When 2H-WS2 (P63/mmc) with Tc on 4.17% of the W sites (7.7×10²⁰ cm⁻³) (bulk layered crystal, periodic array of neutral dopants, at the undoped r2SCAN+rVV10 lattice, site symmetry mm2, no spin-orbit coupling) is calculated with LAK on r2SCAN+rVV10 geometries (remark: not checked against measurements; another form is close in energy, and other methods may prefer it), the average energy above EV of the second-lowest majority-spin Tc d-derived level in the CB is 1.97 eV, the second-lowest majority-spin Tc d conduction-band level bottom above the VBM is 1.77 eV, the upper band edge of the 2nd-lowest Tc d level (majority spin) in the CB above the VB edge is 2.22 eV, the fractional occupancy of the second-lowest Tc d-derived level in the conduction band, majority spin is 0.0 % and the fraction of the second-lowest majority-spin Tc d conduction-band state localized on Tc is 39 %.